melt-quenched amorphous Nb–Zr–O (24.3 at.% Nb, 5 at.% Zr and 70.7 at.% O) | r²SCAN+rVV10 (remark: a learned potential made the glass) | mean coordination of the cations 5.68 | mean bond length 1.992 Å | formation energy -2.96 eV/atom
amorphous Nb81Bi19 oxide | r²SCAN+rVV10 (remark: a learned potential made the glass) | mean coordination of the cations 5.66 | mean bond length 2.032 Å | formation energy -2.64 eV/atom
melt-quenched amorphous Nb–Ti–O (27.1 at.% Nb, 1.7 at.% Ti and 71.2 at.% O) | r²SCAN+rVV10 (remark: a learned potential made the glass) | mean coordination of the cations 5.49 | mean bond length 1.947 Å | formation energy -2.86 eV/atom